Calculated properties

- α-quartz silica, pair made of a substitutional arsenic impurity at the silicon site and a substitutional aluminum impurity at the silicon site ($\mathrm{As_{Si}}$–$\mathrm{Al_{Si}}$), spin-polarized, total moment 0 μB at charge state 0 and 1 μB at charge state -1: HISS (remark: one charge is never the lowest (negative U); such barriers missed their lab check, and real ones can be far lower) E$_{b}$,n (classical, CC diagram, q = 0 before capture) 0.03 eV, Marcus barrier for electron capture in charge state 0 0.02 eV, classical activation energy for hole capture at charge -1, from the CC diagram 2.12 eV, Marcus barrier height for hole trapping at the defect with charge -1 1.10 eV